DFT results

Task: estimate the r2SCAN result for SrMo2Si2C (P4/mmm, No. 123).
Answer: lattice constant a 4.212 Å and lattice constant c 5.596 Å

Task: estimate the HSE06 result for the (100) face of Ag2SiSe3 (Cmc21, No. 36) (12.0 Å thick film).
Answer: calculated band gap 2.1 eV

Task: estimate the vdW-DF-cx result for the Se_Te defect in V3Te2 (I4/mmm, No. 139) (1 of 10 replaced).
Answer: density of states within about 0.4 eV of the Fermi level 0.735 states/eV per atom

Task: estimate the HISS result for the (11-20) surface of BaZrO3 (R-3c) (5.9 Å film).
Answer: electron affinity 0.9 eV

Task: estimate the PBEsol result for PdRu6 (C2/m, No. 12).
Answer: density of states within about 0.4 eV of the Fermi level 1.082 states/eV per atom

Task: estimate the SevenNet-l3i5 (machine-learned potential) result for Co2PdNi4 (R3m, No. 160).
Answer: lowest optical phonon at the zone centre (negative if imaginary) 57.51 cm⁻¹

Task: estimate the r²SCAN-L result for a neutral S vacancy (next to 3 Cr and 1 In) in AuInCr4S8 (F-43m) (28-atom cell).
Answer: net spin moment of the cell 24 μB and largest spin moment on one atom 3.021 μB

Task: estimate the PBEsol result for the (11-20) surface of BaBePH (P3m1) (13.9 Å film).
Answer: calculated smallest direct gap 1.675 eV

Q: What does MS-PBEl give for W substituting for Au in AuIn2 (Fm-3m) (1 in 8) (remark: doubtful: it includes the strain energy of another functional's geometry)?
A: The substitution energy is 3.5 eV.

Q: What does r²SCAN+D3(BJ)-ATM give for Ru substituting for Al in B20 PtAl (P213) (1 in 16)?
A: The density of states within about 0.4 eV of the Fermi level is 0.346 states/eV per atom.

Task: estimate the SOGGA11 result for the Zr_Ca defect in CaAg2In2 (Fmmm, No. 69) (1 of 6 replaced).
Answer: density of states within about 0.4 eV of the Fermi level 0.429 states/eV per atom

Q: What does PBEsol give for the (001) face of Fe2Pt2Ni5 (C2/m, No. 12) (6.2 Å thick film)?
A: The surface energy is 1.9 J/m2.